r²SCAN+rVV10 run on RuRb5O4 (space group #129) finished: number of interstitial electrons per formula unit = 0.37
r2SCAN run on ZnCoSc4 (space group #216) finished: number of interstitial electrons per formula unit = 0.28
r2SCAN run on Ga6InMg6 (space group #71) finished: number of interstitial electrons per formula unit = 0.25
r2SCAN run on LaMg9Ag3 (space group C2/m) finished: number of interstitial electrons per formula unit = 0.30
r2SCAN run on Ga5InMg7 (space group #44) finished: number of interstitial electrons per formula unit = 0.13
r2SCAN run on BaMg7Ag5 (space group Imm2) finished: number of interstitial electrons per formula unit = 0.13
r2SCAN run on Ti8Hf (space group #139) finished: number of interstitial electrons per formula unit = 0.09
r2SCAN run on Y5Ge3 (space group #193) finished: number of interstitial electrons per formula unit = 0.34
r2SCAN run on ScZr5 (space group Amm2) finished: number of interstitial electrons per formula unit = 0.03
r2SCAN run on Al13La4 (space group #12) finished: number of interstitial electrons per formula unit = 0.59
r2SCAN run on AlCu2Sc8 (space group #12) finished: number of interstitial electrons per formula unit = 0.50
r²SCAN+rVV10 run on Sc2Y3Sb3 (space group #193) finished: number of interstitial electrons per formula unit = 0.26